First-principles data

Crystal  Symmetry  Theory  Volume [Å^3/atom]
Ge$_2$TiSiO$_8$  Pmmm  rigid-ion Morse (force field)  9